Computed values

formula	symmetry	functional	electron density of states mass [m_e]	effective density of conduction states at 300 K [per cm³]	distance to the next conduction band of its spin [eV]	distance to the conduction bottom of the other spin [eV]	hole mass [m_e]	hole density of states mass [m_e]
monoclinic Na$_2$LiCe$_3$S$_6$	C2/m, #12	r²SCAN	3.5	1.6e+20	0.00	0.20	29	22